{"formula": "Ca2Ge2MnRu", "sg": "#129", "xc": "DFT (r2SCAN)", "formation energy from the elements [eV/atom]": -0.61}
{"formula": "Rb2Te3", "sg": "#59", "xc": "hybrid DFT (HSE06)", "computed smallest valence-to-conduction band separation at the same k-point [eV]": 1.50}
{"formula": "CsI3Pb", "sg": "#148", "xc": "HSE06 with spin-orbit coupling", "HSE06+SOC band gap indirectness (E_dir − E_g) [eV]": 0.18}
{"formula": "B6CrW2", "sg": "#63", "case": "NM calculation", "xc": "DFT (PBE)", "volumetric mass density [g/cm^3]": 9.75, "cohesive energy E_c [eV/atom]": 6.80, "density of states at the Fermi level [per eV per atom]": 0.12}
{"formula": "Co2HO6Sn", "sg": "#8", "xc": "DFT (PBE)", "volumetric mass density [g/cm^3]": 5.09, "energy relative to the most stable decomposition products [meV per atom]": 111, "cohesive energy E_c [eV/atom]": 4.49, "density of states at the Fermi level [per eV per atom]": 0.34}
{"formula": "BiTe2Tl", "sg": "#166", "xc": "rev-vdW-DF2", "volumetric mass density [g/cm^3]": 7.89, "energy relative to the most stable decomposition products [meV per atom]": -38, "experiment": "density 8.06 g/cm³"}
{"formula": "chalcopyrite As2GeZn", "sg": "#122", "xc": "DFT (r2SCAN)", "magnetic moment [μB/atom]": 0.00}
{"formula": "Ta3Be2", "sg": "P4/mbm", "xc": "DFT (r2SCAN)", "bulk modulus B_0 [GPa]": 195}
{"formula": "GeNi", "sg": "#194", "xc": "DFT (r2SCAN)", "magnetic moment [μB/atom]": 0.00}
{"formula": "Co3LiO4", "sg": "#65", "xc": "r²SCAN+U", "volumetric mass density [g/cm^3]": 5.58}
{"formula": "Cu2InS3", "sg": "#9", "xc": "r²SCAN+rVV10", "atomic volume [Å^3/atom]": 19.6}
{"formula": "Sc2MnCo4Al", "sg": "P4/mmm", "xc": "DFT (r2SCAN)", "formation energy from the elements [eV/atom]": -0.29}
{"formula": "AlAuBa2Si2", "sg": "#187", "xc": "DFT (r2SCAN)", "magnetic moment [μB/atom]": 0.00}
{"formula": "Eu2PdRh", "sg": "#38", "xc": "DFT (PBE)", "maximum local magnetic moment [μ_B]": 6.62, "saturation magnetisation μ_0M_s [T]": 1.62, "absolute spin polarisation at the Fermi level [%]": 81, "energy of the lowest non-ferromagnetic order relative to the ferromagnetic state [meV per magnetic atom]": 6}
{"formula": "Y2ICl2", "sg": "C2/m", "xc": "r²SCAN+rVV10", "magnetic moment [μB/atom]": 0.00}
{"formula": "Bi2Br13Mn2Tl3", "sg": "#1", "xc": "DFT (r2SCAN)", "volumetric mass density [g/cm^3]": 5.12, "cohesive energy E_c [eV/atom]": 2.70}